First-principles data

| Crystal | System | Functional | Remark | Adsorption energy, defined as E(adsorbate/surface) − E(surface) − E(free adsorbate) [eV] |
|---|---|---|---|---|
| pyrrole adsorbed on α-quartz SiO2(0001) with 9.7 geminal silanols per nm² | coverage 0.70 per nm², intact | rev-vdW-DF2//r2SCAN+rVV10 | the same calculation in r2SCAN+rVV10 missed its lab check | -0.43 |
| HF adsorbed on Si(100)-(2×1), with one Br on each dimer atom | coverage 0.85 per nm², intact | r2SCAN+rVV10 | not checked against measurements | -0.25 |